DFT results

We ran r²SCAN ΔSCF on r²SCAN+rVV10 geometries on a surface Al atom (bonded to F and 4 O, and to F of the adsorbate; 3.5 Å below the adsorbate-free surface's top heavy atom) beside reacted NF3 (split into NO (with O from the slab, with no bond to the surface) and 3 × F (on Al)) on amorphous Al₂O₃ with 7.2 F atoms/nm² (coverage 0.90 per nm²) (remark: its lab check passed, but had no case like this; one small patch, and a learned potential made the glass; the surface is metastable, as it has a lower form; its calibration, in a metal, may not carry over; other products may be lower) and found that its Al 2p3/2 XPS peak position on a binding-energy scale zeroed at the adsorbate-free surface's vacuum level and calibrated with one measured line is 81.69 eV.

We ran RPBE on rescaled r²SCAN geometries on an extra O atom in amorphous TaC (in one cell, at the most stable site, with nearby atoms Ta 1.98, Ta 2.12, Ta 2.25 Å away, without zero-point energy) (remark: not checked against measurements; the glass itself settled at a site, which makes this unsure; a most stable site has a host atom moved to another place, and a lower one may have been missed; a learned potential made the glass) and found that its energy of solution per solute atom at the most favorable site with respect to gas-phase triplet O₂ is -3.63 eV.